Simulation summary

ωB97X-D3(BJ) run on gaseous SnF4(SMe2)⁻, doublet, anion of: (dimethyl sulfide)tetrafluorotin finished: largest F–Sn–S bond angle = 173 deg